{"compound": "CdMn2ZnTe4", "space_group": "Cm", "system": "-2% biaxial strain in the (001) plane", "method": "PBEsol", "longest distance from Cd to its first shell of neighbours [Å]": 2.810, "strain normal to the (001) plane [%]": 2.338}